DFT results

Y2Pd3ZnSi4 (P-4m2), (001) in-plane biaxial strain of +2% by DFT-r2SCAN => lattice constant a 4.170 Å, lattice parameter c 9.966 Å, crystallographic density Dx 6.466 g/cc, mean NN distance 2.569 Å, min. Y–1NN distance 3.159 Å, longest Y bond length in the first coordination shell 3.270 Å
Zr2S3Se (Fmm2), at 12 GPa by GFN1-xTB (tight binding) => density of states within about 0.2 eV of the Fermi energy 1.036 states/eV per atom
Ge2S3Se, two-dimensional (2D) nanosheet by DFT-r2SCAN => hole effective mass (harmonic mean over directions) 0.272 mₑ
Y5Te7 (C2/m) by DFT-r2SCAN => ΔEf -1.7 eV atom⁻¹